First-principles data

* In₂S₂Se in C2, #5, Br_S center (site 1 of 3), x_Br = 25%: DFT (PBE) unit-cell edge length a 12.26 Å, b-axis length 6.837 Å, lattice parameter c 7.420 Å, ⟨d⟩ from the doped site to its 4 NNs 3.157 Å, relative change in mean atomic volume 9.964 %
* YScInN₃ in P2₁/m, #11, O_N center (next to 3 In, 1 Sc and 2 Y), 1 out of 12: DFT (PBE) unit-cell edge length a 4.698 Å, b-axis length 4.765 Å, lattice parameter c 7.486 Å, ⟨d⟩ from the doped site to its 6 NNs 2.436 Å, relative change in mean atomic volume 0.473 %